According to PBEsol ΔSCF on r2SCAN+rVV10 geometries, an F atom (bonded to C; one of 6 alike) of intact adsorbed hexafluoroacetylacetone (enol) on hydroxylated (-111) surface of monoclinic ZrO2 with 4.5 bridging OH groups per nm² (coverage 0.75 per nm²) (remark: not checked against measurements; at best metastable, as a reacted form is lower; a bond of the surface opens) has a core-level F 1s binding-energy shift relative to F bonded to C in gaseous Hhfac, a mean over 6 such atoms of -1.69 eV.
According to r2SCAN-D4/SMD//B3LYP-D4 with no outer waters, the aqueous conversion of [Y(C2H3O2)(OH)(H2O)5]⁺ (distorted dodecahedral, singlet, ligand bound by 2 carboxyl O) to [Y(C2H3O2)(OH)(H2O)6]⁺ (square antiprismatic, singlet, ligand bound by 1 carboxyl O) (balanced by liquid water; ligand, in any protonation state: acetate) (remark: not checked against measurements) has a Gibbs energy change under standard-state conditions at 25 °C of 8.6 kJ/mol.
According to LDA, monolayer Ga2SeTe2 in the α-In2Se3 structure with atomic sequence Se–Ga–Te–Ga–Te from bottom to top (the polar form is the one with its fourfold metal below, in a form with one fourfold metal, as in the polar form, but sheared, on the polar form's lattice) (remark: not checked against measurements; rough, as the gap is nearly or fully closed; the gap closes away from the polar form, so it's sensitive to the k-mesh) has an energy relative to the polar phase of 6.34 meV per 5-atom cell.
According to r2SCAN, an O atom (neighbours In at 2.06 Å (which has 4 O), In at 2.18 Å (5 O), In at 2.20 Å (6 O); 3.26 Å from the defect) at an O vacancy holding one H (charge 0; as H on metal; the missing O was bonded to 2 In and 2 Ga; nearest metals Ga at 2.0 Å, Ga at 2.0 Å, In at 2.5 Å, In at 2.5 Å and In at 3.5 Å) in amorphous mixed oxide of indium, gallium and zinc in the atomic proportions 2:3:1 (remark: not checked against measurements; a learned potential made the glass; this form is never the stable one in HSE06) has an A_iso(¹⁷O) of -46.3 MHz, a smallest-magnitude principal component of the oxygen-17 hyperfine interaction of -36.8 MHz, a principal ¹⁷O HFCC (middle in magnitude) of -37.2 MHz and a ¹⁷O HFC tensor principal value of greatest magnitude of -65.0 MHz.
According to HSE06 on r2SCAN geometries, a Zn atom (bonded to 3 O and 1 H; to 4 O without the defect; 1.75 Å from the defect) at an O vacancy holding one H (charge -1; as H on metal; the missing O was bonded to 2 Ga and 1 Zn; nearest metals Ga at 1.6 Å, Zn at 1.8 Å, Ga at 3.1 Å, Zn at 3.4 Å and Ga at 3.5 Å) in amorphous Ga-Zn oxide (Ga:Zn = 2:1) (remark: such values missed their lab check; a learned potential made the glass; metals trap two of the electrons) has a zinc-67 quadrupolar coupling C_Q of 13.2 MHz.
At the HSE06-D3(BJ)//r2SCAN+rVV10 level, the etch step F2(g) → 2 F (together on a further Si), with the surface's Ge-Si and Si-F parted, and Ge-F formed (the first reaction of F2 near the Ge-Si back bond of (*Si)GeF3; once the site has reacted with 2 F2) on Si0.5Ge0.5(100)-(2×1), with one F on each dimer atom (near the site: one Si atom starts bonded to Si at 2.35, Si at 2.37, Si at 2.37, Ge at 2.38 Å, 1.22 nm² cell) (remark: not checked against measurements; one random arrangement of the alloy) shows an energy of adsorption before the reaction step (negative if bound) of -0.05 eV and an energy of the product relative to the separated reactants of -6.62 eV.
At the r2SCAN+rVV10 level, a shorted metal-insulator-metal capacitor with CoAl(110) electrodes and a wurtzite AlN(0001) dielectric (8 cation planes thick, CsCl-type CoAl strained to fit the film, abrupt single-domain model, polarized from bottom to top, with one N vacancy in the outermost layer at the top interface, one per 42 Å², neutral cell, planes counted from the interface that the polarization points away from) (remark: not checked against measurements) shows a mean Bader charge per cation in cation plane 1 of 2.39 e, a mean Bader charge per cation in cation plane 2 of 2.40 e, a mean Bader charge per cation in cation plane 3 of 2.40 e, a mean Bader charge per cation in cation plane 4 of 2.40 e, a mean Bader charge per cation in cation plane 5 of 2.40 e and a mean Bader charge per cation in cation plane 6 of 2.40 e.
According to HSE06 on r2SCAN geometries, an O atom (bonded to 3 In and 1 Ga; 3.49 Å from the defect) at an O vacancy with one H 3.0 Å away (charge -1; as H on metal; the missing O was bonded to 1 In, 1 Ga and 1 Zn; the metals nearest to the vacant site are Zn at 1.6 Å, In at 2.0 Å, Ga at 2.5 Å, Zn at 3.1 Å and Zn at 3.5 Å) in InGaZnO4 (amorphous, quench rate = 270 K/ps) (remark: such values missed their lab check; a learned potential made the glass; it may ionize in a larger cell; metals trap two of the electrons, and in HSE06 such forms are almost never as stable as charge +1; includes a lasting rearrangement of the glass) has a C_Q(¹⁷O) of 3.56 MHz.
At the r2SCAN level, an In atom (neighbours O at 2.13, 2.13, 2.18, 2.19, 2.20 and 2.29 Å; nearest metal In at 3.08 Å) in amorphous In2O3 (defect-free, quenched sample 7) (remark: not checked against measurements; a learned potential made the glass) shows an initial-state In 1s core-level binding energy shift relative to the In average in the defect-free film of 0.07 eV.
According to PBEsol on HSE06 geometries, the Al-Al pair (Al_Si–Al_Si) in 4H-silicon carbide (4H polytype, charge 0, spin 1, on the quasi-cubic site of Si and the quasi-cubic site of Si, about Cs symmetry, nucleus: Si with 4 C at 1.86 to 1.89 Å, 3.57 Å from the atom with the most spin, mean of 2 alike) (remark: the ground state is unsure; probably depends on the cell's size) has a net spin within the atom's Voronoi cell of 0.004 electrons.
According to PW6B95-D3(BJ)//ωB97X-D3(BJ) (ωB97X-V for some structures), the vapor-phase ligand metathesis of MoI4 with SiH2Cl2 giving MoHI3 and SiHCl2I (remark: not checked against measurements) has a TS enthalpy relative to isolated reactants (triplet surface, T = 298 K) of 68.5 kJ/mol.
At the PBEsol on HSE06 geometries level, the Si-vacancy pair (Si_Ge–V_Ge) in rutile germania in P42/mnm, No. 136 (charge -3, spin 1/2, about C1 symmetry) shows a total spin-up minus spin-down population of the Ge atoms of -0.01 electrons, a total spin-up minus spin-down population of the O atoms of 1.02 electrons and a total spin-up minus spin-down population of the Si atoms of -0.01 electrons.
According to PBEsol, S randomly substituted for Ir in Ir (iridium) in Fm-3m, No. 225 (5.8 per 100 lattice sites) (remark: not fully relaxed) has an RMS atomic displacement from lattice sites of 0.14 angstrom and a largest eigenvalue of the strain tensor relative to the volume-matched perfect crystal, in any cell, accurate to within 2 points of 0.1 %.
At the r2SCAN level, an O atom (bonded to 2 In and 1 Ga; to 3 In and 1 Ga without the defect; 3.63 Å from the defect) at interstitial H (charge +1; as a hydroxyl; nearest metals Ga at 2.3 Å, In at 2.6 Å, Ga at 2.7 Å, In at 2.9 Å and In at 2.9 Å) in amorphous In-Ga oxide (In:Ga = 1:5) (remark: such values missed their lab check; a learned potential made the glass) shows a C_Q(¹⁷O) of 4.80 MHz and an EFG asymmetry parameter η of 0.27.
At the r2SCAN level, Si substituting for Ti at the coincidence interface of C54 TiSi2(001) with Ti-terminated TiN(111) (one antisite atom per 1.38 nm², matched at 7:19 surface cells, rotated by 4.2°, TiN strained by -3.1% and -3.6%, with a the shortest axis and c the longest) (remark: this method missed its lab check; an idealized interface, with no sites tried inside the TiN; the host has moments that may be an artifact; the interface was relaxed in a higher electronic state; may depend strongly on the coverage; the conductor would break within itself first) shows a Rice–Wang cohesion change ΔW_sep per antisite atom on the TiN fracture surface (negative means embrittling, positive means strengthening) of -0.50 eV and a change in the ideal work of separation per unit area, antisite on the TiN fracture surface of -0.06 J/m².
At the HSE06 on r2SCAN geometries level, an In atom (bonded to 5 O; to 6 O without the defect; 2.05 Å from the defect) at an O vacancy (charge 0; the missing O was bonded to 2 In and 2 Zn; nearest metals In at 1.7 Å, In at 2.0 Å, Zn at 2.1 Å, Zn at 2.5 Å and In at 3.6 Å) in amorphous In-Zn oxide (In:Zn = 1:1) (remark: such values missed their lab check, which had only other elements; a learned potential made the glass) shows a ¹¹⁵In nuclear quadrupole coupling constant (C_Q) of 164 MHz.
According to harmonic transition-state theory on RPBE//rev-vdW-DF2, the reaction Ti(N(CH3)2)3(Cp)* → Ti(N(CH3)2)3* + (Cp)* on Si-terminated C54-TiSi2(111) precovered with 2.8 (Cp) per nm² (1.82 nm² cell) (remark: may be too fast, as any rise to the separated fragments isn't counted; the reactant is unbound in this method, so this means little) has a log10 of the forward rate constant in s⁻¹ at 200 °C of -32.0, a log10 of the forward rate constant in s⁻¹ at 300 °C of -24.5 and a log10 of the forward rate constant in s⁻¹ at 400 °C of -19.2.
At the r2SCAN level, V_Ga near the Al2SiO5/(0001)-oriented GaN interface (6.1 Å into the GaN from interface 1, the Ga face, (0001), of GaN against Al2SiO5, at a site bonded to 4 N) (remark: one site in one model; a broken-symmetry spin state; the same calculation in HSE06 missed its lab check) shows an effective correlation energy U for defect charge q = 0 of 0.80 eV.
According to PBEsol on HSE06 geometries, a Fe-on-Mg substitution in MgO (magnesia) (charge +2, spin 2, about D4h symmetry, nucleus: Mg with 6 O at 2.06 to 2.16 Å, 4.25 Å from the atom with the most spin, mean of 2 alike) (remark: the isotropic part lacks core polarization) has an A_iso(²⁵Mg) of -0.62 MHz and an anisotropic ²⁵Mg hyperfine coupling constant b (A∥ = a + 2b) of -0.14 MHz.
According to DD-PBE0, H interstitial in amorphous In-Zn-O (In:Zn = 2:1) (Fermi level at the conduction band minimum, against ½H2) (remark: a learned potential made the glass; the activation energy is too high, to judge by measurements) has a standard deviation over samples of the lowest formation energy plus long-range migration barrier, charge +1 of 0.10 eV.
According to HISS, a La-on-Hf substitution in o-hafnia in Pca21, No. 29 (net spin 1 μB at charge 0 and 0 μB at charge -1) (remark: the same atoms are lower as another defect; this method missed its lab check) has an E(0/-1) - E_VBM of 1.19 eV and an E_CBM - E(0/-1) of 5.78 eV.
At the r2SCAN ΔSCF on r2SCAN+rVV10 geometries level, an O atom (bonded to C and Al, and to Ge of the surface) of intact adsorbed AlMe2(OiPr) on p(2×2) asymmetric-dimer reconstruction of clean Ge(100) (coverage 0.78 per nm²) (remark: not checked against measurements) shows a chemical shift ΔEb of the O 1s photoelectron line, taking O attached to C and Al in gas-phase AlMe₂(OiPr) as zero of -0.10 eV, an initial-state part of the O 1s shift (relative to O bonded to C and Al in gaseous AlMe2(OiPr)) of 2.15 eV and a final-state (screening) part of the O 1s shift (relative to O bonded to C and Al in gaseous AlMe2(OiPr)) of -2.25 eV.
According to HISS, O at an interstitial site near the interface between the MoS2 monolayer and its amorphous Al2O3 overlayer (2.1 Å into the amorphous Al2O3 from interface 1, bonded to 1 Al + 1 O at charge +2, bonded to 2 Al + 1 H at charge -2, Fermi level at the VBM of monolayer MoS2, against O2 molecules) (remark: one site in one model; the defect moves or rebonds away from this site; not checked against measurements) has a defect formation energy in charge state -1 of 3.27 eV and a defect formation energy in charge state -2 of 3.87 eV.
According to HSE06, an Os-on-Ti substitution in rutile (titania) (charge +3, spin 1/2, about D2h symmetry, nucleus: O with 1 Os at 1.88 Å and 2 Ti at 2.07 to 2.09 Å, 1.88 Å from the atom with the most spin, mean of 4 alike) has a ¹⁷O HFC principal value Aii (lowest in magnitude) of 9.55 MHz, a ¹⁷O A-tensor eigenvalue of intermediate magnitude of 12.5 MHz, an oxygen-17 hyperfine interaction tensor eigenvalue farthest from zero of -32.2 MHz and a core contribution to the ¹⁷O Fermi contact term of 9.45 MHz.
According to a mean-field microkinetic model on r2SCAN+rVV10//rev-vdW-DF2 (worse than guessing on published processes), the CoSi2 film grown by thermal ALD from sequential Co(CH2CHCH2)(CO)3 and SiH3Cl exposures, in that order, on Co/Si-terminated CoSi2(110) (doses: 10 Pa for 2 s then 100 Pa for 10 s, with 5 s purges) (remark: this model missed its lab check; the model has no sink for the precursor's carbon, so any that stays limits growth; saturation is unsure, as dense layers rebuild the surface; no growth of CoSi2, with solid C favoured; that may be false, as this functional puts deposition too far uphill) has a net areal density of Co atoms added per cycle at 100 °C of 0.00 atoms/nm², a net areal density of Si atoms added per cycle at 100 °C of 0.00 atoms/nm², a net areal density of Co atoms added per cycle at 200 °C of 0.00 atoms/nm² and a net areal density of Si atoms added per cycle at 200 °C of 0.00 atoms/nm².
At the r2SCAN on HSE06 geometries level, the Zn-H pair (Zn_Ga–H_i) in GaP (gallium(III) phosphide) (charge -1, spin 1/2, about Cs symmetry, nucleus: Ga with 4 P at 2.34 to 2.37 Å and 1 H at 2.54 Å, 3.85 Å from the atom with the most spin, mean of 2 alike) (remark: this charge is never the stable one) shows a net spin within the atom's Voronoi cell of 0.020 electrons.
At the r2SCAN level, Ir on a lattice site in Re (rhenium) in P63/mmc, No. 194 shows an Ir Bader charge of -0.79 e, an Ir magnetic moment of 0 μB, a defect relaxation volume of -0.9 Å^3 and a shortest iridium-rhenium distance of 2.73 angstrom.
According to r2SCAN, the Te-vacancy pair (Te_As–V_In) in CuAu-I ordered InGaAs2 in P-4m2, No. 115 (an ordered alloy, in its lowest form at each charge) (remark: the spin is unsure; not checked against measurements) has a minimum principal component of the elastic dipole tensor for q = 0 (positive = expansive) of -7.5 eV, a middle principal value of the elastic dipole tensor Pij at q = 0 (positive = expands the crystal) of -6.4 eV and a largest principal value of the elastic dipole tensor in charge state 0 (positive for lattice expansion) of -1.0 eV.
According to rev-vdW-DF2, Ru(dmpd)2 adsorbed on Ru(10-15) precovered with 11.8 H per nm² (1.69 nm² cell, dmpd: 2,4-dimethylpentadienyl) (remark: an adsorbed state may be short-lived) has a net adsorbate charge (Bader partitioning of the electron density) of -0.48 e, a ΔΦ (after minus before adsorption) of -1.43 eV and a highest-frequency harmonic mode of the adsorbate of 3068 cm-1.
According to r2SCAN, a Ni-on-C substitution in Ti2CN in I41/amd, No. 141 (an ordered alloy) has a Ni Bader charge of -1.13 e, a Ni magnetic moment of 0 μB, a defect relaxation volume of 7.3 Å^3 and a shortest nickel-titanium distance of 2.27 angstrom.
At the level of a mean-field microkinetic model on rev-vdW-DF2 (worse than guessing on published processes), thermal ALD of MoSi2 on Si-terminated hexagonal MoSi2(10-11) from MoO2Br2, then SiH4, then H2 (doses: 10 Pa for 2 s then 100 Pa for 10 s then 100 Pa for 10 s, with 5 s purges) (remark: this model missed its lab check; some by-products' volatility is assumed; saturation is unsure, as dense layers rebuild the surface; no growth of MoSi2, with solid SiO2 favoured; that may be false, as this functional puts deposition too far uphill) shows a net areal density of Mo atoms added per cycle at 100 °C of 0.00 atoms/nm², a net areal density of Si atoms added per cycle at 100 °C of 0.038 atoms/nm², a net areal density of Mo atoms added per cycle at 200 °C of 0.0050 atoms/nm², a net areal density of Si atoms added per cycle at 200 °C of 0.010 atoms/nm², a net areal density of Mo atoms added per cycle at 300 °C of 0.00 atoms/nm² and a net areal density of Si atoms added per cycle at 300 °C of 0.00 atoms/nm².
At the r2SCAN level, interstitial B at the coincidence interface of IrAl(110) with O-terminated α-quartz SiO2(0001) (one solute atom per 1.27 nm², matched at 10:6 surface cells, rotated by 0°, SiO2 strained by 1.4% and -0.6%) (remark: not checked against measurements; an idealized interface, with no sites tried inside the SiO2; the partner has distorted; the host has moments that may be an artifact) shows a segregation energy at the most stable site, relative to an interstitial site in bulk IrAl (negative = favourable) of -5.89 eV.